DFT results

Formula, Symmetry, Method, Calculated bandgap energy [eV]
Zr3Nb6Ga, "P4/mmm, no. 123", PBE, 0.00